According to r2SCAN, ScZrAu in Cmcm, no. 63 has a ρλ product along the least favorable axis of 26.2 ×10⁻¹⁶ Ω m².
According to r2SCAN, Sc$_2$Pt$_2$In in P4/mbm, no. 127 has a ρλ product along the least favorable axis of 21.4 ×10⁻¹⁶ Ω m².
At the r2SCAN level, Pd$_{12}$Cu$_3$Ga in P4/mmm, no. 123 shows a ρλ product along the least favorable axis of 8.54 ×10⁻¹⁶ Ω m².
According to r2SCAN, Ba$_2$Ni$_2$Ga in C2/c, no. 15 has a ρλ product along the least favorable axis of 59.3 ×10⁻¹⁶ Ω m².
According to r2SCAN, Sc$_2$FeAgC in P4/mmm, no. 123 has a ρλ product along the least favorable axis of 24.9 ×10⁻¹⁶ Ω m².
At the r²SCAN+rVV10 level, Sr$_4$GaAs$_4$ in P4$_2$/nmc, no. 137 shows a ρλ product along the least favorable axis of 47.2 ×10⁻¹⁶ Ω m².
According to r²SCAN+rVV10, Pr$_9$Sb$_5$O$_5$ in P4/n, no. 85 has a ρλ product along the least favorable axis of 143 ×10⁻¹⁶ Ω m².
At the r2SCAN level, Sc4MgCo3 in P4/mmm shows a ρλ product along the least favorable axis of 30.3 ×10⁻¹⁶ Ω m² and a charge-current spin polarization P$_j$ of 83 %.
At the r2SCAN level, ScMg$_{15}$ in P-6m2, no. 187 shows a ρλ product along the least favorable axis of 30.6 ×10⁻¹⁶ Ω m².
At the r2SCAN level, Mg$_3$ZrAu$_4$ in P4/mmm, no. 123 shows a ρλ product along the least favorable axis of 16.1 ×10⁻¹⁶ Ω m².
According to r2SCAN, Sc2AgAl2 in P4/mbm has a ρλ product along the least favorable axis of 20.1 ×10⁻¹⁶ Ω m².
At the r2SCAN level, YPd3AuB in P6/mmm shows a ρλ product along the least favorable axis of 18.0 ×10⁻¹⁶ Ω m².
According to r2SCAN, SrMg$_6$In$_2$ in P4/mmm, no. 123 has a ρλ product along the least favorable axis of 15.9 ×10⁻¹⁶ Ω m².
At the r2SCAN level, HfNi$_4$Al$_3$ in R-3m, no. 166 shows a ρλ product along the least favorable axis of 11.5 ×10⁻¹⁶ Ω m².
At the r2SCAN level, Ag$_3$Zn in I4/mmm, no. 139 shows a ρλ product along the least favorable axis of 8.72 ×10⁻¹⁶ Ω m².
At the r2SCAN level, YMn9Fe3 in No. 12 shows a ρλ product along the least favorable axis of 28.9 ×10⁻¹⁶ Ω m² and a charge-current spin polarization P$_j$ of 17 %.
According to r2SCAN, La$_3$RhPt$_2$In$_3$ in P-62m, no. 189 has a ρλ product along the least favorable axis of 19.5 ×10⁻¹⁶ Ω m².
According to r2SCAN, Cr$_6$CN$_3$ in P1, no. 1 has a ρλ product along the least favorable axis of 129 ×10⁻¹⁶ Ω m².
According to r2SCAN, YCr$_2$SiC in Cmcm, no. 63 has a ρλ product along the least favorable axis of 31.9 ×10⁻¹⁶ Ω m².
At the r2SCAN level, CaNi$_2$In$_2$ in C2/m, no. 12 shows a ρλ product along the least favorable axis of 26.6 ×10⁻¹⁶ Ω m².
At the r2SCAN level, Sc$_2$TaRu$_3$ in Cmmm, no. 65 shows a ρλ product along the least favorable axis of 15.6 ×10⁻¹⁶ Ω m².
At the r2SCAN level, Li$_2$YMnSe$_4$ in P2/m, no. 10 shows a ρλ product along the least favorable axis of 79.5 ×10⁻¹⁶ Ω m² and a charge-current spin polarization P$_j$ of 100 %.
At the r2SCAN level, La$_2$In$_3$ in Fdd2, no. 43 shows a ρλ product along the least favorable axis of 49.1 ×10⁻¹⁶ Ω m².
According to r2SCAN, Pd$_{12}$GaBi$_3$ in P4/mmm, no. 123 has a ρλ product along the least favorable axis of 32.9 ×10⁻¹⁶ Ω m².
According to r2SCAN, SrCu4Zn8 in I4/mmm has a ρλ product along the least favorable axis of 13.2 ×10⁻¹⁶ Ω m².
According to r2SCAN, CaRh$_3$Sn$_2$ in P6/mmm, no. 191 has a ρλ product along the least favorable axis of 33.0 ×10⁻¹⁶ Ω m².
At the r2SCAN level, Zr$_3$CoGe$_2$ in Pnma, no. 62 shows a ρλ product along the least favorable axis of 70.3 ×10⁻¹⁶ Ω m².
At the r2SCAN level, Ti$_2$Pd$_4$Zn$_3$ in C2/m, no. 12 shows a ρλ product along the least favorable axis of 36.8 ×10⁻¹⁶ Ω m².
According to r²SCAN+rVV10, Hf$_2$GaTe in Cmcm, no. 63 has a ρλ product along the least favorable axis of 46.9 ×10⁻¹⁶ Ω m².
At the r²SCAN+rVV10 level, LaFeP in P4/nmm, no. 129 shows a ρλ product along the least favorable axis of 82.2 ×10⁻¹⁶ Ω m².
At the r2SCAN level, BaAg$_4$Ge in Cmcm, no. 63 shows a ρλ product along the least favorable axis of 44.1 ×10⁻¹⁶ Ω m².
At the r²SCAN+rVV10 level, Ca2AuTe in Cmcm shows a ρλ product along the least favorable axis of 176 ×10⁻¹⁶ Ω m².